vacancy-ordered double perovskite Cs₂SnI₆
functional: TPSS
remark: doubtful: it includes the strain energy of another functional's geometry
formation energy per atom: -1.03 eV atom⁻¹

Fe6Co4NiPt (C2/m)
functional: DFT (PBE)
average distance d_avg from Ni to the 14 nearest atoms: 2.674 angstrom
average distance d_avg from Pt to the 14 nearest atoms: 2.692 angstrom

hexagonal GeHfO₄ (P6₃mc), gallium atom occupying a germanium lattice site, 1 in 6
functional: DFT (PBE)
cell parameter a: 6.046 angstrom
lattice parameter c: 9.857 angstrom
average nearest-neighbor distance at the 4-coordinate dopant site: 1.836 angstrom
lattice volume change on a per-atom basis: 1.278 %

hexagonal Zr₂AlN (101̄0) surface (P6₃/mmc), 14.0 Å film
functional: DFT-LDA
electron work function: 4.01 eV